compound	space group	case	method	remark	result	measured
γ-Si3N4	Fd-3m	+1.6% uniaxial strain along [110], other dimensions held	HSE06+BSE	-	refractive index at λ = 589 nm from the Bethe–Salpeter equation 2.276	unstrained Si3N4 (amorphous): refractive index 2 (transparent range)
PtTaF6	Fm-3m	-	DFT-LDA	-	atomic volume 19 Å³ per atom	-
cinnabar-type HgSe	P3221	at 2 GPa	rev-vdW-DF2	-	directionally averaged hole effective mass (harmonic mean) 0.749 mₑ	HgSe (zinc blende, F-43m) at ambient pressure: hole mass 0.78 m_e (single value)
Ba2Zn2GeSn	P-6m2	-	hybrid DFT (HSE06)	-	D(E) averaged from about 0.2 eV below to about 0.2 eV above EF 0.162 states/eV per atom	-
YPt2Ni	P4/mmm, no. 123	-	BEEF-vdW	-	longitudinal sound velocity vl (polycrystalline) 4.167 km s⁻¹; S-wave velocity of the polycrystalline material 2.226 km s⁻¹; Debye characteristic temperature from elastic data 288.5 K	-
Tl2Cu3Se4	Fmmm, no. 69	-	MACE-MPA-0 (machine-learned potential)	doubtful: it relaxed to a cell whose proportions differ from the given one's by over 8%	formation energy -0.2 eV atom⁻¹	-
Ni8Zn	I4/mmm, no. 139	ε_[110] = +1%, uniaxial	DFT (PBEsol)	-	magnetic moment per atom 0.4 μ_B/atom	-
Pd6AuCu	P4/mmm, no. 123	-	EAM (force field)	without LO-TO splitting	highest-frequency Γ mode without LO–TO splitting 209 cm^-1	-